Simulation summary

Formula & Space group & System & Theory & Remark & Result \\
\hline
V_O + 2 H near the a-Al2O3/a-InGaZnO4 interface & - & within non-crystalline Al2O3, 5.1 Å from interface no. 2 & hybrid DFT (HSE06) & one site in one model; shallow levels aren't counted; the passivant doesn't stay bonded at the defect; includes a wider rearrangement of the stack & charge state stable throughout the band gap of amorphous InGaZnO4 4 e \\
BP & F-43m & Mg substituting for B at the (111) coherent twin boundary, rotation twin, q = -1 & r2SCAN (VASP) & - & magnesium Bader net charge at the nearest site to the fault plane 1.5 e; distance from Mg on the site closest to the fault plane to its nearest P neighbor 2.271 Å; off-site shift Δr(Mg) at the site closest to the fault 0.03 Å; net atomic charge of Mg from Bader analysis, far from the fault 1.5 e; d_min(Mg–P) far from the fault 2.269 Å; off-center displacement of Mg far from the fault 0.02 Å \\
periclase (MgO) & - & vanadium atom occupying a Mg lattice site & hybrid DFT (HSE06) & this method missed its lab check on levels & emission FWHM at 300 K for hole capture in charge state 0 0.77 eV \\
second transition state in the aqueous cleavage of the Si-C bond of Si(OH)F2-CH3 (a cluster model of a low-k organosilicate) by F⁻ & - & 3 further explicit waters, etchant at 1 mol/L, associative path; at this point: Si-O forms, Si-C breaks and H transfer & ωB97M-V/SMD//B3LYP-D4 & - & Wiberg bond order between the central Si and the leaving C 0.36; central Si atomic charge (IAO) 1.94 e; IAO charge on the leaving C -0.91 e; Si-O WBO (bond being formed) 0.42 \\